cubic Sc2O3 [Ia-3], N on O's site next to a vacancy of Sc, charge +2, on the Sc site with 6 O at 2.08 to 2.16 Å by r2SCAN -> Bader charge on a single Sc atom at 3.7 Å from the defect centre 2.08 e, Bader charge on a single O atom at 3.8 Å from the defect centre -1.38 e, Bader charge on a single Sc atom at 4.4 Å from the defect centre 2.08 e, average Bader charge of 2 O atoms 5.0 Å from the defect center -1.35 e, Bader charge on a single O atom at 5.2 Å from the defect centre -1.36 e